Calculated properties

GW (G₀W₀@LDA) run on trigonal MoSTe [P-3m1], -1.5% (0001) biaxial strain finished: computed lowest direct band-gap energy E_dir = 1.624 eV
DFT-PBE run on cubic Cs2YAgCl6 [Fm-3m], -2% (001) biaxial strain finished: computed lowest direct band-gap energy E_dir = 3.935 eV